Computed values

rev-vdW-DF2 run on CoGeRuSi(110) (P4mm, no. 99), t_film = 8.8 Å (remark: doubtful: it includes the strain energy of another functional's geometry) finished: surface energy = 1.39 J/m²
MACE-MPA-0+D3(BJ) (machine-learned potential) run on Cd3Hg2S4Se (R3m), (11-20) surface, 8.5 Å film finished: surface energy = 0.41 J/m²
GGA-PBE run on TaNbCN (R3m), (11-20) surface, 6.3 Å film (remark: doubtful: it includes the strain energy of another functional's geometry) finished: surface energy = 2.77 J/m²
GGA-PBEsol run on OP₂Si₂(010) (Cmc2₁, no. 36), t_film = 12.7 Å (remark: doubtful: it includes the strain energy of another functional's geometry) finished: surface energy = 0.82 J/m²
r²SCAN run on MnP-type PdSn(010), t_film = 7.9 Å finished: surface energy = 1.11 J/m²
GGA-PBE run on HfZr2S6 (P-3m1), (0001) surface, 8.7 Å film (remark: doubtful: it includes the strain energy of another functional's geometry) finished: surface energy = 0.56 J/m²
GGA-PBEsol run on Li₆O₆Te(101̄1) (R3̄, no. 148), t_film = 10.0 Å (remark: doubtful: it includes the strain energy of another functional's geometry) finished: surface energy = 0.50 J/m²
GGA-PBE run on CdLa₂Si(010) (Amm2, no. 38), t_film = 9.1 Å finished: surface energy = 0.89 J/m²